compound; case; theory; remark; result
the reaction Al(CH3)2* → Al(CH3)* + CH3* on Rh(211); -; harmonic transition-state theory on r²SCAN+rVV10//rev-vdW-DF2; "the same calculation in rev-vdW-DF2 missed its lab check on barriers; the slab's lower magnetic state isn't used"; "log10(kf/s⁻¹) at 200 °C 12.3; log10(kf/s⁻¹) at 300 °C 12.4; log10(kf/s⁻¹) at 400 °C 12.5; log10 kb (s⁻¹ per site, unit coverages) at 300 °C 5.6"
elementary step Ru(PF3)5* → Ru(PF3)4* + PF3* on Ru(0001) at an N precoverage of 3.8 nm⁻²; lateral cell area: 1.59 nm²; harmonic transition-state theory on optB88-vdW//rev-vdW-DF2; "the same calculation in rev-vdW-DF2 missed its lab check on clean surfaces' barriers; the barrier may be too high, as the path starts above the reactants' lowest state; further bonds break past the saddle"; "log10(kf/s⁻¹) at 200 °C 1.6; log10(kf/s⁻¹) at 300 °C 3.5; log10(kf/s⁻¹) at 400 °C 4.9; log10 of the reactive sticking probability at 300 °C, assuming no blocking by the layer -7.3"
cleavage of CH3 from Si(CH3)2(OC(CF3)(CHC(CF3)(O))) to form Si(CH3)(OC(CF3)(CHC(CF3)(O))) on Ir(111) (reactant and both products adsorbed); -; harmonic transition-state theory on RPBE//rev-vdW-DF2; -; "log10(kf/s⁻¹) at 200 °C 6.8; log10(kf/s⁻¹) at 300 °C 7.7; log10(kf/s⁻¹) at 400 °C 8.4; log10 kb (s⁻¹ per site, unit coverages) at 300 °C 4.9"
loss of one H atom from adsorbed CH2CO to the Mo(110) surface, leaving CHCO* and H*; -; harmonic transition-state theory on rev-vdW-DF2; this method missed its lab check on barriers; "log10(kf/s⁻¹) at 200 °C 8.6; log10(kf/s⁻¹) at 300 °C 9.4; log10(kf/s⁻¹) at 400 °C 10.0; log10 kb (s⁻¹ per site, unit coverages) at 300 °C 3.1; reactive sticking coefficient at 300 °C (log10) 0.0"
reaction Al(iPr-amd)(CH3)* → Al(iPr-amd)* + CH3* on Al/Ni-terminated NiAl(110); iPr-amd: N,N'-diisopropylacetamidinate; harmonic transition-state theory on rev-vdW-DF2; this method missed its lab check on barriers; "log10(kf/s⁻¹) at 200 °C 6.3; log10(kf/s⁻¹) at 300 °C 7.6; log10(kf/s⁻¹) at 400 °C 8.5; log10 kb (s⁻¹ per site, unit coverages) at 300 °C 9.8"
the reaction CHCHN* → C2H2* + N* on Si-terminated NiSi2(111); -; harmonic transition-state theory on optB88-vdW//rev-vdW-DF2; "the same calculation in rev-vdW-DF2 missed its lab check on barriers; the surface itself rearranges"; "log10(kf/s⁻¹) at 200 °C -6.2; log10(kf/s⁻¹) at 300 °C -2.9; log10(kf/s⁻¹) at 400 °C -0.5; log10 kb (s⁻¹ per site, unit coverages) at 300 °C 6.1"
the reaction W(cyclo[CCHCHCHCH])(Cp)* → W(Cp)* + cyclo[CCHCHCHCH]* on W(110); -; harmonic transition-state theory on RPBE//rev-vdW-DF2; -; "log10(kf/s⁻¹) at 200 °C 3.9; log10(kf/s⁻¹) at 300 °C 5.5; log10(kf/s⁻¹) at 400 °C 6.6; log10 kb (s⁻¹ per site, unit coverages) at 300 °C 7.8"
the reaction SiCl2CH3* → CH3* + SiCl2* on Si-terminated tetragonal MoSi2(112); -; harmonic transition-state theory on r²SCAN+rVV10//rev-vdW-DF2; "the same calculation in rev-vdW-DF2 missed its lab check on barriers; only an estimate, as no saddle converged"; "log10(kf/s⁻¹) at 200 °C 1.3; log10(kf/s⁻¹) at 300 °C 3.2; log10(kf/s⁻¹) at 400 °C 4.5; log10 kb (s⁻¹ per site, unit coverages) at 300 °C 1.7"
HI_ads → H_ads + I_ads on TaSi2(10-12), Si-terminated; -; harmonic transition-state theory on RPBE//rev-vdW-DF2; -; "log10(kf/s⁻¹) at 200 °C 11.4; log10(kf/s⁻¹) at 300 °C 11.5; log10(kf/s⁻¹) at 400 °C 11.6; reactive sticking coefficient at 300 °C (log10) -3.7"
H loss from SiH3F* to give SiH2F* and H* on Si-terminated C49-TiSi2(021) (a axis shortest, b axis longest); -; harmonic transition-state theory on r²SCAN+rVV10//rev-vdW-DF2; the same calculation in rev-vdW-DF2 missed its lab check on barriers; "log10(kf/s⁻¹) at 200 °C 11.6; log10(kf/s⁻¹) at 300 °C 11.7; log10(kf/s⁻¹) at 400 °C 11.8; log10 kb (s⁻¹ per site, unit coverages) at 300 °C 2.5; reactive sticking coefficient at 300 °C (log10) -1.0"
CH3CC_ads → CH2CC_ads + H_ads on aluminum-terminated Al3Ti(110); -; harmonic transition-state theory on rev-vdW-DF2; this method missed its lab check on barriers; "log10(kf/s⁻¹) at 200 °C 0.6; log10(kf/s⁻¹) at 300 °C 2.7; log10(kf/s⁻¹) at 400 °C 4.2; log10 kb (s⁻¹ per site, unit coverages) at 300 °C 4.7"
surface reaction CCCCC_ads → CCC_ads + C2_ads at the Al/Rh-terminated (110) surface of RhAl; -; harmonic transition-state theory on RPBE//rev-vdW-DF2; -; "log10(kf/s⁻¹) at 200 °C -7.4; log10(kf/s⁻¹) at 300 °C -4.0; log10(kf/s⁻¹) at 400 °C -1.6; log10 kb (s⁻¹ per site, unit coverages) at 300 °C 2.0"
SiBr2Cl_ads → SiBr2_ads + Cl_ads on silicon-terminated Mo3Si(110); -; harmonic transition-state theory on r²SCAN+rVV10//rev-vdW-DF2; the same calculation in rev-vdW-DF2 missed its lab check on barriers; "log10(kf/s⁻¹) at 200 °C 7.5; log10(kf/s⁻¹) at 300 °C 8.4; log10(kf/s⁻¹) at 400 °C 9.1; log10 kb (s⁻¹ per site, unit coverages) at 300 °C 9.9"
surface reaction CH3N(CH3)CHCHN(CH3)CH3(ads) + O(ads) → CH3N(CH3)CHCN(CH3)CH3(ads) + OH(ads) on Co(0001); -; harmonic transition-state theory on rev-vdW-DF2; this method missed its lab check on barriers; "log10 of the forward rate constant in s⁻¹ at 200 °C, per site at unit coverages 4.2; log10 of the forward rate constant in s⁻¹ at 300 °C, per site at unit coverages 5.8; log10 of the forward rate constant in s⁻¹ at 400 °C, per site at unit coverages 6.9; log10 kb (s⁻¹ per site, unit coverages) at 300 °C 5.1"
SiCl3I* dissociation to SiCl2I* + Cl* over the Ru/Si-terminated CsCl-type RuSi(110) slab; -; harmonic transition-state theory on rev-vdW-DF2; "this method missed its lab check on barriers; only an estimate, as no saddle converged"; "log10(kf/s⁻¹) at 200 °C 11.6; log10(kf/s⁻¹) at 300 °C 11.9; log10(kf/s⁻¹) at 400 °C 12.0; log10 kb (s⁻¹ per site, unit coverages) at 300 °C 1.1; reactive sticking coefficient at 300 °C (log10) 0.0"
surface step Al(CH3)2Cl2* + RuCl(CO)3* → Ru(CH3)Cl(CO)3* + Al(CH3)Cl2* on the aluminum-terminated (100) face of RuAl; -; harmonic transition-state theory on RPBE//rev-vdW-DF2; -; "log10 of the forward rate constant in s⁻¹ at 200 °C, per site at unit coverages -6.3; log10 of the forward rate constant in s⁻¹ at 300 °C, per site at unit coverages -2.8; log10 of the forward rate constant in s⁻¹ at 400 °C, per site at unit coverages -0.3; log10 kb (s⁻¹ per site, unit coverages) at 300 °C -1.2"